Computed values

r²SCAN gives Hf5Zn2N4 (P63/mmc) a K_0 of 187 GPa.
r²SCAN predicts that Ru4Tl4O13 (Pmma) has a K_0 of 150 GPa.
r²SCAN gives Ga3Na3As4O12 (I-43d) a K_0 of 51 GPa.
r²SCAN predicts that LaFrF4 (Pnma) has a K_0 of 56 GPa.